Calculated properties

Cu₂YLaO₄ (11-20) surface in P-3m1, 3.7 Å thick film by vdW-DF3-opt2 => conduction band minimum below the vacuum level 2.41 eV
PtSSe in C2/m, sheet, number of layers: 3 by HSE12 => conduction band minimum below the vacuum level 4.46 eV
ThBaSb₂ (11-20) surface in R-3m, 9.2 Å thick film by DFT (PBEsol) => conduction band minimum below the vacuum level 3.18 eV
SnGeSTe in Pm, sheet, layer count 1 by SCAN+rVV10 (remark: doubtful) => conduction band minimum below the vacuum level 4.37 eV
Zn₂HgMg₂Se₅ (11-20) surface in R3m, 8.3 Å thick film by hybrid DFT (HSE06) => conduction band minimum below the vacuum level 3.79 eV
Sn₂CdMgK₄ (11-20) surface in P-6m2, 10.4 Å thick film by hybrid DFT (HSE06) => conduction band minimum below the vacuum level 2.52 eV
Li3AcBi2 in P-3m1, (11-20) surface, 4.8 Å film by DFT (r2SCAN) => conduction band minimum below the vacuum level 2.73 eV
CdNaAs (110) surface in F-43m, 4.6 Å thick film by DFT (r2SCAN) => conduction band minimum below the vacuum level 2.61 eV